Calculated properties

Within HSE06 ΔSCF on r2SCAN+rVV10 geometries, a surface Al atom (bonded to 3 N, and to Cl of the adsorbate; 1.7 Å below the adsorbate-free surface's top heavy atom; one of 2 alike) beside intact adsorbed ZrCl4 on partially F-terminated AlN(0001) (three F to every four top Al atoms) (surface coverage 1.00 nm⁻²) (remark: its lab check passed, but had no case like this; the slab has an unscreened polarization field; the slab's own field lowers the top's lines by roughly 0.55 eV against the substrate's; a bond of the surface opens) is found to have an aluminum 2p3/2 core-electron binding energy shift (ΔCEBE) from the same level in the substrate of 0.31 eV.